Simulation summary

compound; symmetry; case; theory; remark; result
gas-phase reaction Zn(NHMe)2 → Zn(NHMe) + NHMe; -; -; ωB97M-V//PBE0-D3(BJ); not checked against measurements; "bond dissociation enthalpy (BDE) at 298 K 317.4 kJ/mol; Gibbs energy change on reaction at 298 K and 1 bar 266 kJ/mol; Gibbs energy change on reaction at 500 K and 1 bar 229 kJ/mol; Gibbs energy change on reaction at 700 K and 1 bar 192 kJ/mol"
HfZrO4; Pc; Si on Hf's site, polar orthorhombic phase, Hf and Zr in alternate (001) planes, charge +1, spin 1/2, about C1 symmetry, nucleus: Hf with 7 O at 2.08 to 2.22 Å, 3.49 Å from the atom with the most spin; hybrid DFT (HSE06); the isotropic part lacks core polarization; "¹⁷⁷Hf Fermi contact hyperfine interaction -8.39 MHz; dipolar ¹⁷⁷Hf hyperfine coupling constant T (A∥ = a_iso + 2T) 0.23 MHz"
single WS2 sheet placed on a single polar sheet of CuInP2Se6; -; 2×2 on 1×1 unit cells, polar layer strained to match, value with its dipole toward WS2 minus value with it pointing away; rev-vdW-DF2 with spin-orbit coupling; not checked against measurements; change in the mean on-site electrostatic potential of WS2 referenced to that of the polar layer 0.312 V
gaseous PCl2(OEt); -; name: dichloro(ethoxy)phosphine; ωB97M-V without VV10//ωB97X-D3(BJ); -; net dipole moment 2.23 D
a-In-Ga-O (cation ratio In:Ga = 1:1); -; "In atom (neighbours O at 2.06, 2.09, 2.12, 2.15 and 2.39 Å; nearest metal In at 3.29 Å; 2.2 Å from the defect) at an O vacancy (charge +2; the missing O was bonded to 2 In and 1 Ga; nearest metals In at 2.2 Å, In at 2.2 Å, Ga at 2.3 Å, Ga at 3.5 Å and Ga at 3.5 Å)"; LAK on r2SCAN geometries; "such values missed their lab check, which had only other elements; a learned potential made the glass"; "C_Q (e²qQ/h) of ¹¹⁵In -188 MHz; asymmetry η_Q of the quadrupole coupling tensor 0.57"
Cl_Si substitutional defect at the coincidence-site interface of tetragonal-phase MoSi2(110) and N-terminated TiN(111); -; substitutional at the most loosely packed Si site, 0.71 nm² per solute, 4:9 supercell matching, rotation 0.1°, in-plane strain in TiN of 0.9% and 0.6%; DFT (r2SCAN); "not checked against measurements; an idealized interface, with no sites tried inside the TiN"; E_seg vs. substitutional solute in bulk MoSi2 (E_seg < 0: segregation favored) -3.13 eV
H/Si(001)-(2×1) with one Ga atom at the nearest like surface site not directly bonded to the active site; -; reaction H* + H* → H2(g) (recombinative desorption) at the two atoms of one dimer (Si-H and Si-H), no hydrogen adsorbed on gallium, 2.36 nm^2 supercell; r2SCAN+rVV10; this method missed its lab check on barriers; "barrier height 2.67 eV; backward barrier from the adsorbed products 0.54 eV"
polar orthorhombic (Pca21) ZrO2 with Y on 6.25% of the cation sites and compensating vacancies on 1.56% of the O sites; -; (001) film at -2% biaxial strain, one quasi-random Zr30Y2O63 cell; DFT (LDA); not checked against measurements; "cell length a 5.116 Å; lattice constant b 4.931 Å; lattice parameter c 5.135 Å"
reaction Ru(C6H6)(chd)* → Ru(cyclo[CH2CHCHCHCHCH])(C6H6)* + H* on Ru(0001) precovered with 7.5 NH per nm²; -; 1.59 nm² cell, chd: 1,3-cyclohexadiene; harmonic transition-state theory on rev-vdW-DF2; "this method missed its lab check on clean surfaces' barriers; any barrier to entering the layer is left out; may be too fast, as any rise to the separated fragments isn't counted"; log₁₀ of the reaction probability per gas-surface collision at 300 °C, without blocking by the layer -4.5
bond scission of adsorbed SiClCH3 that gives CH3* and SiCl* on the Si-terminated (111) surface of CoSi2; -; -; harmonic transition-state theory on optB88-vdW//rev-vdW-DF2; the same calculation in rev-vdW-DF2 missed its lab check on barriers; "lg(k_fwd/s⁻¹) at 200 °C -2.0; lg(k_fwd/s⁻¹) at 300 °C 0.6; lg(k_fwd/s⁻¹) at 400 °C 2.4; log10 of the reverse rate constant in s⁻¹ at 300 °C, per site at unit coverages 3.2"
Al-doped tetragonal (P42/nmc) Hf0.5Zr0.5O2 with Al on 12.5% of cation sites and compensating vacancies on 3.12% of O sites; -; Hf14Zr14Al4O62 SQS supercell, one configuration, matched to the polar phase's (111) plane at -2% biaxial strain, own lowest-energy orientation; r2SCAN+rVV10; the tetragonal cell is distorted, and is tetragonal only on average; "average Bader charge of Al 2.58 e; average Bader charge of Hf 2.73 e; average Bader charge of Zr 2.69 e; average Bader charge of O -1.39 e"
free-standing ZrO2 slab (parent phase: polar orthorhombic Pca21, orientation: (001), cation layers: 6); -; polarization axis c, +1.5% applied biaxial strain, 1 OH⁻ bound to the positively poled surface and as many H⁺ to the negatively poled one per 27 Å² cell; HSE06 on r2SCAN+rVV10 geometries; "not checked against measurements; sensitive to the arrangement of H; the k-mesh can miss a band edge"; "ionisation energy E_I on the P+ side 7.36 eV; IE of the P⁻ face 7.11 eV; E_vac − E_CBM at the positive polar face 2.29 eV; electron affinity E_vac − E_C on the side with negative bound polarization charge 2.03 eV; calculated band-gap energy (counting any surface states) 5.08 eV"
gas-phase dissociation tBuI → CH3CICH3 + CH3; -; parent molecule: tert-butyl iodide; r2SCAN-D4//ωB97X-D3(BJ); not checked against measurements; D_0 3.27 eV
regular In-O bond near the a-HfO2/a-InGaZn4O7 interface; -; 0.7 Å into the amorphous InGaZn4O7 from interface 2, total charge 0, reaction: among the atoms of In-O + HF, a step that breaks Ga-F, Zn-O, Zn-O, Zn-O, O-Hf, Hf-O, Hf-O and O-H and forms Zn-F, Zn-O, Zn-O, O-Hf, O-Hf, Hf-O, Hf-O and O-H; DFT (r2SCAN); "one path at one site in one model; a more direct path may be much lower; an end point may not be fully relaxed; may include a change elsewhere in the stack; more than one step, with one saddle converged; not checked against measurements"; "E_TS − E_IS 1.11 eV; E_a,rev 0.95 eV"
gas-phase reaction SiH2(NEt2)2 + H2O → SiH(NEt2)2(OH) + H2; -; -; ωB97M(2)//PBE0-D3(BJ); -; enthalpy change of the reaction at 298 K -101.5 kJ/mol
B migration (inward) at tetragonal MoSi2(112) (Si termination); -; 1.2 × 10¹⁴ B atoms/cm², migration from the most favorable site no deeper than 2.15 Å to the most favorable one 2.15–4.3 Å deep; RPBE + harmonic transition-state theory on rescaled rev-vdW-DF2 geometries and vibrations; "not checked against measurements; a lower route may have been missed"; "log₁₀ k (T = 200 °C, k in s⁻¹) -2.5; log₁₀ k (T = 300 °C, k in s⁻¹) 0.2; log₁₀ k (T = 400 °C, k in s⁻¹) 2.1"
oxidative addition Ir(acac)(CO)2 (g) + CH3OH (g) → IrH(CH3O)(acac)(CO)2 (g); -; acac: acetylacetonate; ωB97X-D3(BJ); -; "ΔS_rxn at 298 K and 1 bar -165.1 J/(mol K); zero-point energy difference (products minus reactants) -0.2 kJ/mol"
CHOH* → COH* + H* on Ir(111); -; -; optB88-vdW//rev-vdW-DF2; the same calculation in rev-vdW-DF2 missed its lab check; activation energy from the adsorbed reactant 0.43 eV
As-doped 3C-SiC (F-43m) with 6.25% of the Si sites substituted (3.0×10²¹ cm⁻³); -; periodic charge-neutral doping, pristine r2SCAN lattice constants, SOC not included; TASK on r2SCAN geometries; not checked against measurements; "ΔE_V on doping (host-core aligned) -0.105 eV; unfolded spectral weight of the valence band maximum 99 %; As share of the VB edge 1.3 %; E_C(doped) − E_C(undoped) with the host cores aligned -0.157 eV; conduction-band-edge spectral weight after doping 99 %; As contribution to the conduction band minimum 6.9 %"
o-hafnium(IV) oxide; Pca21, No. 29; complex of a carbon-for-oxygen substitution and a vacant oxygen site, charge -1, spin 1/2, on the O site with 3 Hf at a mean 2.10 Å and the O site with 4 Hf at a mean 2.18 Å, about C1 symmetry, nucleus: Hf with 6 O at 2.09 to 2.21 Å, with the most spin; DD-PBE0 on HSE06 geometries; "this charge is never the stable one; the electron may be partly the host's own"; local spin population from Voronoi analysis 0.319 electrons
Sn_Co defect 4.3 Å beneath the Co/Si-terminated (100) surface of CoSi; -; -; rev-vdW-DF2; -; "h_Sn above the clean-surface top atomic plane -4.27 Å; Sn displacement from the ideal lattice site 0.08 Å; nearest-neighbor Sn–Si distance 2.57 Å; nearest-neighbor Sn–Co distance 2.59 Å; q_Bader(Sn) 0.41 e; maximum atomic displacement d_max in the host 0.39 Å"
surface reaction Al(CH3)2F_ads → Al(CH3)F_ads + CH3_ads on Al3Ti(110), Al termination; -; -; harmonic transition-state theory on optB88-vdW//rev-vdW-DF2; the same calculation in rev-vdW-DF2 missed its lab check on barriers; "lg(k_fwd/s⁻¹) at 200 °C 11.7; lg(k_fwd/s⁻¹) at 300 °C 11.8; lg(k_fwd/s⁻¹) at 400 °C 11.8; log10 of the reverse rate constant in s⁻¹ at 300 °C, per site at unit coverages 10.9; log10 γ at 300 °C, γ = reaction probability per gas-surface collision 0.0"
the reaction MoH((CH3)3CN)2Cl* → Mo((CH3)3CN)2Cl* + H* on Mo(110); -; -; r2SCAN+rVV10//rev-vdW-DF2; "this method puts whole depositions too far uphill; a ligand is bound by another atom than usual"; Δ_rE for separately adsorbed species 0.43 eV
alpha-diantimony tritelluride; -; sulfur-for-tellurium substitution, at the 6c position, 3 × Sb at ⟨d⟩ = 3.00 Å; DD-RSH-CAM; -; "nearest-neighbor S-Sb distance (charge state 0) 2.66 Å; displacement of S from the lattice site in charge state 0 0.50 Å"
indium gallium zinc oxide (InGaZnO4); P2/m, No. 10; complex of an aluminum-for-zinc substitution and interstitial oxygen, Ga and Zn ordered in rows, charge +1, on the O site with 2 Ga at 1.89 to 1.90 Å and 2 Zn at 1.99 to 2.34 Å, atom: O with 1 O at 1.46 Å, 1 Ga at 1.87 Å and 1 Al at 1.91 Å, part of the defect; PBEsol ΔSCF on r2SCAN geometries; such values missed their lab check; ΔE_B(O 1s) relative to the perfect-crystal O site average 2.69 eV
Al_In + H near the interface of amorphous HfO2 on amorphous In3GaZn2O8; -; within non-crystalline In3GaZn2O8, 3.3 Å from interface no. 1; hybrid DFT (HSE06); one site in one model; net spin magnetic moment in charge state +1 0.00 μ_B
gas-phase dissociation SiCpF2 → SiCpF + F; -; -; r2SCAN-D4//ωB97X-D3(BJ); not checked against measurements; D_0 4.52 eV
the gas-phase reaction GeMe3Cl → GeMe3 + Cl; -; -; a collision-limit estimate on ωB97M(2)//PBE0-D3(BJ); not checked against measurements; "log10 of the upper limit to the high-pressure-limit rate constant (s⁻¹) at 200 °C -31.5; log10 of the upper limit to the high-pressure-limit rate constant (s⁻¹) at 300 °C -23.0; log10 of the upper limit to the high-pressure-limit rate constant (s⁻¹) at 400 °C -17.1"
polar orthorhombic (Pca21) ZrO2 with Ti on 6.25% of the cation sites; -; Zr30Ti2O64 SQS supercell, one configuration, matched to the polar phase's (001) plane at +2% biaxial strain, own lowest-energy orientation; r2SCAN+rVV10; -; "average Bader charge of Ti 2.35 e; average Bader charge of Zr 2.69 e; average Bader charge of O -1.33 e"
free-standing (10-11) film of 6 cation layers cut from hexagonal (P-3m1) La2O3; -; hkl relative to a 3.9 Å × 3.9 Å × 6.1 Å cell, unpassivated; r2SCAN+rVV10; "not checked against measurements; the k-mesh can miss a band edge"; "IP (average of both sides) 2.37 eV; average electron affinity (EA) of the top and bottom surfaces 0.83 eV; calculated band-gap energy (counting any surface states) 1.53 eV"
electron-induced ion-pair dissociation of gaseous Pt(CO)3(PH3) into PH3⁺ and Pt(CO)3⁻; -; -; PBE0-D3(BJ)//ωB97X-D3(BJ); not checked against measurements; 0 K thermochemical limit for the reaction 9.04 eV
α-cristobalite SiO2(101) with 4.9 Q³ silanols/nm²; -; "surface O atom (bonded to H and Si, and to Al of the adsorbate; 0.2 Å above the adsorbate-free surface's top heavy atom) beside the adsorbed product of the step O-SiMe3* + Al2Me6 → O-Al2Me5* + SiMe4 (earlier: SiMe3(NMe2) binds at O-H and loses NMe2 as HNMe2), at a coverage of 0.61/nm²"; r2SCAN ΔSCF on r2SCAN+rVV10 geometries; "its lab check passed, but had no case like this; the product may have lower forms"; "O 1s XPS peak position on a binding-energy scale zeroed at the adsorbate-free surface's vacuum level and calibrated with one measured line 540.06 eV; ΔE_B(O 1s) relative to the substrate line 2.09 eV; O 1s core-level shift excluding final-state screening, relative to the same line of the substrate 1.72 eV; ΔBE_final(O 1s) vs. substrate peak 0.37 eV"